First-principles data

| formula | space group | case | functional | remark | result |
|---|---|---|---|---|---|
| ScIn3Al4N8 | C2 | neutral In vacancy (site 1 of 2), 32-atom cell, from the pure elements | MACE-MPA-0+D3(BJ) (machine-learned potential) | doubtful: the cell, or its vacuum, may be too small for this result | formation energy 4.8 eV |
| MgBa3O | Pm-3m, no. 221 | - | DFT-r2SCAN | - | average DOS within approximately ±0.4 eV of the Fermi level 0.858 states/eV per atom |
| BiBa2As5 | Cm, no. 8 | - | DFT-HSE06 | - | average DOS within approximately ±0.4 eV of the Fermi level 0.056 states/eV per atom |
| MoTiC | I41md, no. 109 | - | MN15-L | - | average DOS within approximately ±0.4 eV of the Fermi level 0.604 states/eV per atom |